DFT results

2-MnP4, +2% (010) biaxial strain, out-of-plane dimension fixed | MACE-MPA-0+D3(BJ) (machine-learned potential) | softest optical mode frequency at q = 0 (negative if unstable): 102.3 cm^-1
YAgSeS [P3m1] | HSE06 | softest optical mode frequency at q = 0 (negative if unstable): 15.41 cm^-1
lead magnesium tin selenide (Pb2MgSnSe4) [P2/m, #10], +2.25% strain along [010], no Poisson relaxation | CHGNet 0.3.0 (machine-learned potential) | softest optical mode frequency at q = 0 (negative if unstable): -76.66 cm^-1
potassium sodium zinc oxide (KNaZn3O4) [Cm, #8] | PBEsol | softest optical mode frequency at q = 0 (negative if unstable): 93.98 cm^-1
InGeTe2 [R-3m, #166] | PET-OMAD-S (machine-learned potential) | softest optical mode frequency at q = 0 (negative if unstable): 71.34 cm^-1
rubidium magnesium thorium selenide (Rb2MgThSe4) [P2/m, #10] | PET-OMat-S (machine-learned potential) | softest optical mode frequency at q = 0 (negative if unstable): 48.98 cm^-1
Ta2AuAl [I4/mmm] | EAM (force field) (remark: doubtful: it relaxed to a cell whose proportions differ from the given one's by over 8%) | softest optical mode frequency at q = 0 (negative if unstable): 58.92 cm^-1
GaAl4N2As3 [I-4m2, #119] | PBEsol | softest optical mode frequency at q = 0 (negative if unstable): 61.37 cm^-1
Hg4Se3Te [R3m, #160], ε_biax = -2.4% in the (11-20) plane | r2SCAN | softest optical mode frequency at q = 0 (negative if unstable): 13.37 cm^-1
wurtzite CdO, ε_biax = +3% in the (10-10) plane | r2SCAN | softest optical mode frequency at q = 0 (negative if unstable): 52.80 cm^-1
gallium telluride (Ga2Te5) [I4/m, #87], under uniaxial strain of +0.75% in the [100] direction | r2SCAN | softest optical mode frequency at q = 0 (negative if unstable): 65.54 cm^-1
hafnium gallium nitride (Hf3GaN2) [Immm, #71] | PBEsol | softest optical mode frequency at q = 0 (negative if unstable): -37.42 cm^-1
Si2CN4 [Aea2, #41] | PBEsol | softest optical mode frequency at q = 0 (negative if unstable): 94.53 cm^-1 | direction-averaged optical dielectric constant: 3.567 | directionally averaged long-wavelength refractive index: 1.889
1T-PtSe2 | optB88-vdW | softest optical mode frequency at q = 0 (negative if unstable): 161.6 cm^-1
barium ruthenium nickel germanide (BaRuNiGe2) [I-4m2, #119] | SevenNet-0 (machine-learned potential) (remark: doubtful: it relaxed to a cell whose proportions differ from the given one's by over 8%) | softest optical mode frequency at q = 0 (negative if unstable): 74.90 cm^-1
Ga5P4Sb [I-4m2, #119] | PBEsol | softest optical mode frequency at q = 0 (negative if unstable): 51.60 cm^-1
magnesium cadmium zinc telluride (Mg2CdZnTe4) [Pmm2, #25] | r²SCAN+D3(BJ)-ATM | softest optical mode frequency at q = 0 (negative if unstable): 35.75 cm^-1 | direction-averaged optical dielectric constant: 6.171 | directionally averaged long-wavelength refractive index: 2.484
1T-TaSe2, +2% strain along [1-100], no Poisson relaxation | r²SCAN+D3(BJ) | softest optical mode frequency at q = 0 (negative if unstable): 150.4 cm^-1
InTe [R-3m] | r²SCAN+D3(BJ) | softest optical mode frequency at q = 0 (negative if unstable): 35.14 cm^-1
scandium gallium nitride (Sc3GaN4) [I4/mmm, #139], under an applied pressure of 5 GPa | PBEsol | softest optical mode frequency at q = 0 (negative if unstable): 127.3 cm^-1
Ga3AlAsSb3 [Pmm2], +1.2% biaxial strain in the (100) plane | r2SCAN | softest optical mode frequency at q = 0 (negative if unstable): 57.78 cm^-1
cesium palladium sulfide (Cs2PdS2) [Immm, #71] | PBEsol | softest optical mode frequency at q = 0 (negative if unstable): 47.50 cm^-1 | direction-averaged optical dielectric constant: 6.165 | κl,avg (300 K): 3.037 W m-1 K-1 | κl,avg (300 K, no isotope scattering): 3.062 W m-1 K-1 | directionally averaged long-wavelength refractive index: 2.483
iron nickel boride (Fe3NiB2) [Fmm2, #42] | SevenNet-l3i5 (machine-learned potential) | softest optical mode frequency at q = 0 (negative if unstable): -172.8 cm^-1
GaPSSe3 [P1, #1], +1.5% (001) biaxial strain, out-of-plane dimension fixed | r2SCAN | softest optical mode frequency at q = 0 (negative if unstable): 58.35 cm^-1 | direction-averaged optical dielectric constant: 5.886 | directionally averaged long-wavelength refractive index: 2.426